the gas-phase dissociative electron attachment e⁻ + CHBr → CBr + H⁻; CCSD(T)//ωB97X-D3(BJ) (remark: not checked against measurements; a ground state's spin is unsure; spin-contaminated); thermodynamic threshold energy at 0 K: 2.65 eV
gas-phase dissociative ionization e⁻ + SnCl2(OiPr) → SnCl(OiPr)⁺ + Cl + 2 e⁻; PBE0-D3(BJ)//ωB97X-D3(BJ) (remark: not checked against measurements); thermodynamic threshold energy at 0 K: 10.81 eV
gaseous Nb((CH3)3CNH)(N(CH3)2)3(NH2); ωB97X-D3(BJ); dipole moment μ: 0.64 D
Al-doped polar orthorhombic ZrO2 (Pca2₁) with Al on 6.25% of cation sites and charge-compensating vacancies on 1.56% of O sites, (001) film at -2% biaxial strain, one quasi-random Zr30Al2O63 cell, uniform polarization reversal through the tetragonal structure; DFT (LDA) (remark: not checked against measurements); energy barrier for polarization reversal: 47.9 meV per formula unit; reaction energy of polarization switching, E_final − E_initial, without dopant rearrangement: 44.5 meV per formula unit; ferroelectric polarization Ps along c, half of the total reversal 2P_s: 50.5 μC/cm²
splitting of CH3* into CH2* and H* on the (111) face of iridium already carrying 7.8 CH3 per square nanometer, 1.03 nm² cell; optB88-vdW//rev-vdW-DF2 (remark: the same calculation in rev-vdW-DF2 missed its lab check on clean surfaces' barriers; the layer rearranges into a higher form than its reference, and a lower one may exist; an adsorbed state may be short-lived); reverse reaction barrier with respect to separately adsorbed products: 0.28 eV
Al(C2H5)2(a) → Al(C2H5)(a) + C2H5(a), IrAl(110), Al/Ir termination; harmonic transition-state theory on optB88-vdW//rev-vdW-DF2 (remark: the same calculation in rev-vdW-DF2 missed its lab check on barriers); log10 of the forward rate coefficient in s⁻¹ at 200 °C: 9.5; log10 of the forward rate coefficient in s⁻¹ at 300 °C: 10.2; log10 of the forward rate coefficient in s⁻¹ at 400 °C: 10.6; log10 of the reverse rate constant in s⁻¹ at 300 °C, per site at unit coverages: 5.9
Si–O bond-breaking reaction of the SiO2 model cluster Si(OSiH3)(OH)2-OSiH3 with HF and AcOH in water, 3 further explicit waters, etchant at 1 mol/L, its parts already together, associative path; ωB97M-V/SMD//B3LYP-D4 (remark: this method missed its lab check); ΔE_elec of the product complex vs. separated reactants: -60.3 kJ/mol
amorphous InGaZnO4, Zn atom (neighbours O at 1.91, 1.91, 1.97 and 2.39 Å; nearest metal Ga at 2.84 Å; 2.69 Å from the defect) at an O vacancy (charge +2; the missing O was bonded to 1 In, 1 Ga and 1 Zn; nearest metals In at 2.2 Å, Ga at 2.4 Å, Zn at 2.7 Å, Zn at 2.8 Å and In at 3.2 Å); r2SCAN ΔSCF (remark: not checked against measurements; a learned potential made the glass; without the cell's charged background, about 0.2 eV higher per unit of positive charge); ΔEB(Zn 2p) with respect to the pristine-film Zn average: 0.73 eV
adsorbed Co cluster of 3 atoms on alpha-cristobalite SiO2 (101) having 4.9 Si-CH3 terminations per nm², lowest form found, unreacted with the surface; r2SCAN+rVV10 (remark: this method missed its lab check; rests on an intact structure that is metastable against reacting with the surface; the reference is hcp Co, though this method puts fcc lower); energy per atom relative to the bulk metal: 3.10 eV
amorphous In-Ga oxide (In:Ga = 1:1), O atom (of a hydroxyl; neighbours Ga at 1.88 Å (which has 4 O), Ga at 2.12 Å (5 O), In at 2.39 Å (6 O); H at 0.999 Å; 1.0 Å from the defect) at interstitial H (charge +1; as a hydroxyl; nearest metals Ga at 2.3 Å, Ga at 2.3 Å, Ga at 2.5 Å, Ga at 2.9 Å and In at 3.2 Å); LAK ΔSCF on r2SCAN geometries (remark: a learned potential made the glass; without the cell's charged background, about 0.2 eV higher per unit of positive charge); ΔEB(O 1s) with respect to the pristine-film O average: 1.51 eV
the reaction CH3CO* → CH3* + CO* on Rh(211); harmonic transition-state theory on optB88-vdW//rev-vdW-DF2 (remark: the same calculation in rev-vdW-DF2 missed its lab check on barriers); log10 of the forward rate coefficient in s⁻¹ at 200 °C: 4.6; log10 of the forward rate coefficient in s⁻¹ at 300 °C: 6.1; log10 of the forward rate coefficient in s⁻¹ at 400 °C: 7.1; log10 of the reverse rate constant in s⁻¹ at 300 °C, per site at unit coverages: 0.0
an isolated pair of neutral N and Ir atoms, lowest electronic state found, head-on collision, by centre-of-mass energy; scalar-relativistic LDA (remark: not checked against measurements); closest-approach distance at 300 eV: 0.664 Å; closest-approach distance at 1000 eV: 0.4659 Å; closest-approach distance at 3000 eV: 0.3143 Å
F⁻ + CF3CHCH⁺ ion-pair channel of gas-phase CF3CH=CHF under electron impact, parent molecule: (E)-1,3,3,3-tetrafluoropropene; CCSD(T)//ωB97X-D3(BJ) (remark: not checked against measurements); thermodynamic threshold energy at 0 K: 11.25 eV
Ag (Fm-3m), Mo substituting for Ag at the (111) coherent twin boundary; DFT-r2SCAN (remark: not checked against measurements); ΔE_seg (site adjacent to the fault plane, nearest position, negative = segregation favored): 0.016 eV; ΔE_seg (most favorable site near the fault, negative = segregation favored): 0.005 eV
Y substituting for Hf paired with an O vacancy at the 180° domain wall on (010) in polar orthorhombic (Pca2₁) Hf0.5Zr0.5O2, with the tetragonal pattern reversed and the polar layers in register, which is locally Pbca, cations ordered in planes that alternate along c, charge +1, defect at (0, 0, 0) and (-0.25, -0.25, 0.25) of the non-polar parent's cell, 3-fold O site, one defect per 53 Å² of wall; r2SCAN on r2SCAN+rVV10 geometries (remark: not checked against measurements; uncorrected for its images' field, which can attract the wall; the defect changes its form as the wall passes); absolute value of the defect energy difference between the two domains: 0.000 eV
adsorbate-free Y2O3(111) in the bixbyite structure, O atom (in C2H3O2; bonded to C, and to 2 Y of the surface) of reacted acetic acid (split into C2H3O2 (on Y) and H (on O)), coverage 0.52 per nm²; r2SCAN+rVV10 (remark: other products may be lower); length of the O–C bond: 1.29 Å; length of the shortest bond from oxygen to surface yttrium: 2.50 Å; max. O-Y bond length (adsorbate-substrate): 2.55 Å; z − z(top heavy atom of the adsorbate-free surface): 0.6 Å
gas-phase reaction Al(CH3)2Cp → Al(CH2)Cp + CH4; ωB97M-V//PBE0-D3(BJ) (remark: not checked against measurements); reaction enthalpy at 298 K: 232.6 kJ/mol
wurtzite AlN (P63mc), Si on Al's site, charge -1, atom: Si with 3 N at 1.80 to 1.82 Å and 2 Al at 2.45 Å, part of the defect; PBEsol ΔSCF on r2SCAN geometries (remark: such values missed their lab check; the frozen core may make Si's shifts 10 to 20% too large); Si 2p XPS chemical shift vs. Si on the Al site (q = +1): -2.56 eV
InCl2(H2O)–PH2 + H3O⁺(aq) (In–P acid hydrolysis, InP cluster model), 3 further explicit waters, etchant at 1 mol/L, hydrolysis; LC-ωPBE-D3(BJ)/SMD//B3LYP-D4 (remark: this method missed its lab check; includes the metal's uptake of water; the metal may hold too few waters); complexation free energy at 25 °C (reactant complex minus separated reactants): 28.1 kJ/mol; Gibbs free energy change from the isolated reactants to the first transition state, which involves hydrogen transfer, at 25 °C: 62.6 kJ/mol; Gibbs free energy of the intermediate (bond intact, no new ligand other than water on the metal) relative to the separated reactants at 25 °C: -4.4 kJ/mol; Gibbs free energy change ΔG on going from the separated reactants to the second TS (In–P scission) at 25 °C: 15.7 kJ/mol; Gibbs energy ΔG of the post-reactive complex relative to the reactants at infinite separation (25 °C): 5.6 kJ/mol
Sn-substituted perovskite BaTiO3 (6 Sn on Ti sites per 8 formula units), one quasi-random cell, stress-free, space group P4mm; r2SCAN+rVV10 (remark: not checked against measurements); O character of the VBM: 0.99; Sn-projected weight of the conduction band edge: 0.52; O-projected weight of the conduction band edge: 0.37; Ti-projected weight of the conduction band edge: 0.11
aqueous-phase Si–H bond breaking induced by the HF2⁻ ion in the Si native-oxide model cluster Si(OSiH3)3–H, 3 further explicit waters, etchant at 1 mol/L, associative path; r2SCAN-D4/SMD//B3LYP-D4 (remark: this method missed its lab check); free energy of activation ΔG_act (25 °C, max. rise from reactants or any prior minimum): 79.5 kJ/mol; log₁₀(k_TST/s⁻¹) per bond (25 °C, [etchant] = 1 M): -1.1
hydroxylated monoclinic HfO2(001) surface with a bridging OH density of 7.6 nm⁻², reaction O-H* + (O)2HfCl2* → (O)3HfCl* + HCl (later ligand exchange; following O-H* + HfCl4 → O-HfCl3* + HCl and then O-H* + O-HfCl3* → (O)2HfCl2* + HCl; the grafted Hf is bonded to three O of the surface; one surface proton has also moved), 1.06 nm² cell; transition-state theory on r2SCAN+rVV10 (remark: this method missed its lab check on barriers; may be largely strain; the products lie above the transition state; the saddle may be that of another motion); log₁₀ of the first-order rate constant for barrier crossing at 100 °C, in s⁻¹: -5.9; log₁₀ of the first-order rate constant for barrier crossing at 200 °C, in s⁻¹: -1.6; log₁₀ of the first-order rate constant for barrier crossing at 300 °C, in s⁻¹: 1.1; log₁₀ of the first-order rate constant for barrier crossing at 400 °C, in s⁻¹: 3.1
gaseous Ta(NEtMe)2, name: bis(ethylmethylamido)tantalum; ωB97M-V//ωB97X-D3(BJ) (remark: a ground state's spin is unsure); Ta 5d AO contribution to the excess-electron MO (optimized anion): 92 %; r_rms (added-electron orbital, anion at its optimized geometry): 1.6 Å
SnF4 (001), reaction Sn* + 4 F* + 2 Al(CH3)3(g) → Sn vacancy + SnF2(CH3)2(g) + 2 AlF(CH3)2(g) at a top Sn atom (originally bonded to 6 F), 1.65 nm² cell; RPBE//r2SCAN+rVV10 (remark: r2SCAN+rVV10 missed its lab check on which materials etch); overall reaction energy per atom removed: -1.66 eV